Computed values

DFT-HSE06 gives Tl₂PdBr₂Cl₄ (100) [I4/mmm] (13.9 Å film) an ionisation energy of 7.7 eV.

sX-LDA gives AlBN₂ (112̄0) [R3m] (7.1 Å film) an ionisation energy of 5.7 eV.

HISS predicts that BeRbI₃ (001) [C2/m] (18.0 Å film) has an ionisation energy of 6.8 eV.

r²SCAN+D3(BJ) predicts that a 2D form of Sn₂TeSe₆ [C2/m] (2 layers) has an ionisation energy of 5.7 eV.

DFT-r2SCAN predicts that Ga₂In₂S₅Se (100) [C2] (13.9 Å film) (remark: doubtful: the cells may differ in a second way, such as a distortion that only some of them made, so their differences needn't come from the stated change) has an ionisation energy of 6.4 eV.

DFT-r2SCAN gives VLiRb₂S₄ (010) [Fddd] (6.5 Å film) an ionisation energy of 5.2 eV.

DFT-r2SCAN gives alpha-gallium oxide (0001) [R3̄c] (4.5 Å film) an ionisation energy of 6.3 eV.

optB86b-vdW gives SnGeO₄ (100) [Pmmm] (7.6 Å film) an ionisation energy of 6.6 eV.

N12 gives Cd incorporated on the Zn sublattice in a sheet of ZnMoO₄ (zinc molybdate) (1 in 6) (remark: doubtful) an ionisation energy of 7.6 eV.

DFT (LDA) gives AuYO₂ (101̄0) [P6₃/mmc] (12.2 Å film) an ionisation energy of 5.7 eV.

DFT-PBEsol predicts that SnLiS₂ (101̄0) [R3̄m] (8.7 Å film) has an ionisation energy of 4.9 eV.

HISS gives Zn₂CdO₃ (010) [Cc] (10.1 Å film) an ionisation energy of 6.9 eV.

DFT-HSE06 predicts that Zn₂CdMgTe₄ (112̄0) [R3m] (11.0 Å film) has an ionisation energy of 5.8 eV.

vdW-DF-cx predicts that CaCs₂F₄ (001) [I4/mmm] (22.1 Å film) has an ionisation energy of 6.0 eV.

DFT (LDA) gives a 2D form of Ge₂Si₁₀H₃ (with Br for the outermost H) an ionisation energy of 5.4 eV.

HSEsol gives SnSr₂S₃ (001) [C2/c] (15.9 Å film) an ionisation energy of 3.9 eV.